Computed values

In the lab, SiC (phase not stated) shows an ionisation energy of 6.5 eV (approximate value). PBE0@PBE predicts that a sheet of SiC (space group P-6m2) (4 layers) (remark: doubtful) has an ionization energy of 6.0 eV.